formula & space group & case & functional & HSE06 band gap of the underlying bands, including spin–orbit coupling [eV] \\
\hline
Cu$_3$Hg$_2$Ga$_3$Si$_4$Te$_{16}$ & #81 & temperature: 600, bands: hse06, carriers: electrons, doping: 19 & r2SCAN's bands fitted to HSE06's (with spin-orbit coupling) & 1.28 \\
RbCuHfS$_3$ & #63 & temperature: 900, bands: hse06, carriers: electrons, doping: 19 & r2SCAN's bands fitted to HSE06's (with spin-orbit coupling) & 1.66 \\
InTe & P63/mmc & temperature: 600, bands: hse06, carriers: holes, doping: 19 & r2SCAN's bands fitted to HSE06's (with spin-orbit coupling) & 0.70 \\
Zn2GeSe4 & I-42m & temperature: 900, bands: hse06, carriers: electrons, doping: 19 & r2SCAN's bands fitted to HSE06's (with spin-orbit coupling) & 2.41 \\
CdSb-type zinc monoarsenide & - & temperature: 900, bands: hse06, carriers: holes, doping: 19 & r2SCAN's bands fitted to HSE06's (with spin-orbit coupling) & 0.90 \\
Ag$_3$NSeO$_3$ & #161 & - & r2SCAN's bands fitted to HSE06's (with spin-orbit coupling) & 2.03 \\
InSbSe & #6 & - & r2SCAN's bands fitted to HSE06's (with spin-orbit coupling) & 1.30 \\
ZrBr2 & P63/mmc & temperature: 900, bands: hse06, carriers: holes, doping: 19 & r2SCAN's bands fitted to HSE06's (with spin-orbit coupling) & 1.08 \\
indium sulphide (In$_2$S$_3$) & #160 & temperature: 300, bands: hse06, carriers: electrons, doping: 19 & r2SCAN's bands fitted to HSE06's (with spin-orbit coupling) & 2.01 \\
BeSnSb2 & I-42d & - & r2SCAN's bands fitted to HSE06's (with spin-orbit coupling) & 0.28 \\
Y$_2$Sc$_2$Te$_2$Se$_3$S$_2$ & #2 & temperature: 600, bands: hse06, carriers: holes, doping: 19 & r2SCAN's bands fitted to HSE06's (with spin-orbit coupling) & 0.57 \\
half-Heusler TiCoAs & #216 & temperature: 300, bands: hse06, carriers: holes, doping: 19 & r2SCAN's bands fitted to HSE06's (with spin-orbit coupling) & 1.74 \\
Au3AsS3 & P-3m1 & - & r2SCAN's bands fitted to HSE06's (with spin-orbit coupling) & 1.75 \\
Cu3TaTe4 & Fmm2 & - & r2SCAN's bands fitted to HSE06's (with spin-orbit coupling) & 1.50 \\
Mg$_2$HgZnSb$_4$ & #4 & temperature: 600, bands: hse06, carriers: electrons, doping: 19 & r2SCAN's bands fitted to HSE06's (with spin-orbit coupling) & 0.39 \\
AgAuAs2Te2 & C2 & - & r2SCAN's bands fitted to HSE06's (with spin-orbit coupling) & 0.80 \\